[ωB97M-V//ωB97X-D3(BJ)] gas-phase dissociation FeCpEt(CO)2⁻ → FeEt(CO)2⁻ (rearranged) + Cp (remark: not checked against measurements; the double hybrid and the other functionals disagree; spin-contaminated): reaction energy for dissociation at 0 K = 2.39 eV
[ωB97M-V//ωB97X-D3(BJ)] gas-phase dissociation WCl5(OSiMe3)⁻ → WCl4(OSiMe3) + Cl⁻ (remark: not checked against measurements; far from the other functionals): reaction energy for dissociation at 0 K = 2.42 eV
[ωB97M-V//ωB97X-D3(BJ)] removal of one neutral chlorine atom from gaseous LaCl3(CO)⁻ to leave LaCl2(CO)⁻ (remark: not checked against measurements): reaction energy for dissociation at 0 K = 5.61 eV
[ωB97M-V//ωB97X-D3(BJ)] gas-phase dissociation YH(tBu)2⁺ (rearranged) → Y(tBu)2⁺ (rearranged) + H (remark: not checked against measurements): reaction energy for dissociation at 0 K = 1.50 eV
[ωB97M-V//ωB97X-D3(BJ)] gas-phase dissociation CuF(hfac)⁻ → Cu(hfac) + F⁻, hfac: hexafluoroacetylacetonato (remark: not checked against measurements): reaction energy for dissociation at 0 K = 3.42 eV
[ωB97M-V//ωB97X-D3(BJ)] gas-phase dissociation IrCp(CO)(thf)⁺ → IrCp(CO) + THF⁺, thf: tetrahydrofuran (remark: not checked against measurements; a ground state's spin is unsure): reaction energy for dissociation at 0 K = 4.57 eV
[ωB97M-V//ωB97X-D3(BJ)] gas-phase dissociation ScH(OiPr)2⁻ → Sc(OiPr)2⁻ + H (remark: not checked against measurements): reaction energy for dissociation at 0 K = 2.78 eV
[ωB97M-V//ωB97X-D3(BJ)] gas-phase dissociation Mo(NCMe)2⁻ → Mo(NCMe)⁻ + MeCN, NCMe: acetonitrile (remark: not checked against measurements; the ion may have a lower form; a ground state's spin is unsure): reaction energy for dissociation at 0 K = 2.31 eV
[ωB97M-V//ωB97X-D3(BJ)] gas-phase dissociation YEt2(OH)⁺ (rearranged) → YEt2 + OH⁺ (remark: not checked against measurements): reaction energy for dissociation at 0 K = 11.54 eV